Calculated properties

bilayer with HfSe3 on top of PtO2
functional: r2SCAN+rVV10 with HSE06 band edges
electron barrier from the lower sheet into the upper: -0.046 eV

ZnInGaO4 (Cmcm), Mg on In's site, in the growth that favours it most
functional: r2SCAN with HSE06 band edges
remark: further charges may be stable
formation energy with Fermi level in mid gap: 1.09 eV

YAu2Ga2 (No. 139), Mössbauer hyperfine parameters of 197Au
functional: r²SCAN
quadrupole splitting (Au): -2.01 mm/s
field gradient Vzz (Au): -19.0 ×10²¹ V/m²
field gradient's asymmetry (Au): 0.00

Pt6AgAuB2 (No. 191)
functional: r²SCAN
field gradient Vzz (Pt): -7.29 ×10²¹ V/m²
field gradient's asymmetry (Pt): 0.47
field gradient Vzz (Au): 5.72 ×10²¹ V/m²
field gradient's asymmetry (Au): 0.00

La2Pt6ZnB (No. 166)
functional: r²SCAN
field gradient Vzz (Pt): -24.8 ×10²¹ V/m²
field gradient's asymmetry (Pt): 0.29

BaMg2Sn2 (No. 129)
functional: HSE06 + spin-orbit coupling
undoped Seebeck coefficient (300 K): 3 μV/K
undoped Seebeck coefficient (600 K): 3 μV/K
undoped Seebeck coefficient (900 K): -2 μV/K

Sc2FeAl (No. 123)
functional: r²SCAN
mean spins with what they induce (Fe): 1.24 μB

Sc2CoAu (No. 123), Mössbauer hyperfine parameters of 197Au
functional: r²SCAN
quadrupole splitting (Au): 1.25 mm/s
field gradient Vzz (Au): 11.7 ×10²¹ V/m²
field gradient's asymmetry (Au): 0.00

UICl3 (No. 12)
functional: r2SCAN+rVV10
magnetic moment: 0.0 μB/atom

amorphous As21Ge5Te74
functional: r2SCAN with HSE06's shift
remark: a learned potential made the glass; this method failed a lab check: Tauc gap, between like materials
calculated Tauc gap: 0.696 eV

HfGa2 (No. 141), mobile electrons
functional: r2SCAN + spin-orbit coupling
remark: The undoped crystal's own electrons and holes change the coefficient by 10 μV/K or more up to 10²¹ per cm³ at 300 K, up to 10²¹ at 600 K and up to 10²¹ at 900 K, and the second set's often at heavier doping and lower temperature too. Those values, of which some even have their sign reversed, hang on the overlap, and on giving electrons and holes the same relaxation time. HSE06 gives these bands no gap
Seebeck coefficient at 600 K (doping 1e+18 per cm³): 8 μV/K
Seebeck coefficient at 600 K (doping 1e+19 per cm³): 8 μV/K
Seebeck coefficient at 600 K (doping 1e+20 per cm³): 8 μV/K

Ca3AuN (No. 62)
functional: r²SCAN
field gradient Vzz (Au): 3.11 ×10²¹ V/m²
field gradient's asymmetry (Au): 0.86
quadrupole coupling size (Au): 41.1 MHz
highest NQR line (Au): 23.0 MHz

CaFeRuSi2 (No. 119)
functional: r2SCAN + spin-orbit coupling
orbital moments (spins along c, Fe): 0.054 μB
orbital moments (spins along a, Fe): 0.066 μB

RbNa2BO3 (Pmmn), Pr on Na's site
functional: r2SCAN with HSE06 band edges
remark: further charges may be stable; 4f levels left out
transition level below conduction band (+1/0): 0.39 eV

HgCd3S4 (Pmn21)
functional: HSE06 + spin-orbit coupling
undoped conductivity over relaxation time (900 K): 0.00011 ×10¹⁸ per Ω m s

NbAs(001)/V(100)
functional: r2SCAN+rVV10
remark: the work of separation and contact potential missed their lab checks
work of separation: 3.08 J/m²
contact potential: 0.61 eV